crystal & symmetry & case & theory & remark & result \\
\hline
Al4PAs3 & #31 & titanium dopant on an aluminum site (site 3 of 4), sublattice concentration 1/16 & HSE06 & doubtful & theoretical largest spacing between adjacent energy levels near the Fermi level 1.459 eV; theoretical highest occupied to lowest unoccupied eigenvalue gap 1.459 eV \\
AuBa2O2I & #166 & (11-20) facet, 8.7 Å thick film & PBEsol & - & specific surface energy 0.42 J m-2 \\
Cs2AuMnBr6 (cesium gold manganese bromide) & #139 & (100) facet, 3.9 Å thick film & r²SCAN & - & CBM depth below vacuum 5.24 eV \\
TaRh2Ni & I4/mmm & neutral Ni vacancy, 32-atom cell & r²SCAN & - & average outward movement of the atoms coordinating the defect site -0.004 Å; largest host-atom relaxation distance 0.024 Å \\
LiSnAs (lithium tin arsenide) & #166 & neutral tin-on-arsenic antisite, 24-atom cell, chemical potentials of the pure elements & TPSS & doubtful & E_form 1.10 eV \\
PdNi2S4 (palladium nickel sulfide) & #141 & - & WC & - & density of states N(E) averaged over approximately EF ± 0.4 eV 0.552 states/eV per atom \\
HgCuSI & #33 & (100) facet, 10.6 Å thick film & HSEsol & - & valence band maximum below the vacuum level 6.00 eV \\
GaAgOS & #14 & (001) facet, 14.6 Å thick film & HSE06 & - & valence band maximum below the vacuum level 6.76 eV \\